First-principles data

| formula | symmetry | case | theory | remark | result |
|---|---|---|---|---|---|
| monoclinic hafnium(IV) oxide | P2_1/c | pair made of hydrogen in an interstitial position and the oxygen self-interstitial (H_i–O_i), overall spin moment 1 μB when the defect charge is +2, 0 μB when it is +1, metastable arrangement when it is +1 | HSE06 + one-dimensional multiphonon theory | the pair isn't bound at some charges; one vibration describes it poorly; one charge is only metastable; the host also self-traps holes; from an extrapolated curve; such values missed their lab check badly, and real capture can be far faster | direct multiphonon capture cross-section at 300 K (hole capture at charge +1) 1.9e-18 cm²; direct multiphonon capture cross-section at 150 K (hole capture at charge +1) 4.6e-20 cm²; direct multiphonon capture cross-section at 450 K (hole capture at charge +1) 1.1e-17 cm²; direct multiphonon capture coefficient at 300 K (hole capture at charge +1) 1.2e-11 cm³/s; activation energy of the capture cross-section near 300 K (hole capture at charge +1) 0.12 eV |
| gallium mononitride | - | pair made of a substitutional lithium impurity at the gallium site and a substitutional zinc impurity at the gallium site (LiGa–ZnGa), overall spin moment 1 μB when the defect charge is 0, 2 μB when it is -1, metastable arrangement when it is -1 | HSE06 + one-dimensional multiphonon theory | such values missed their lab check badly, and real capture can be far faster | direct multiphonon capture cross-section at 300 K (electron capture at charge 0) 2.1e-15 cm²; direct multiphonon capture cross-section at 150 K (electron capture at charge 0) 4.2e-16 cm²; direct multiphonon capture cross-section at 450 K (electron capture at charge 0) 4.1e-15 cm²; direct multiphonon capture coefficient at 300 K (electron capture at charge 0) 5.6e-08 cm³/s; activation energy of the capture cross-section near 300 K (electron capture at charge 0) 0.05 eV |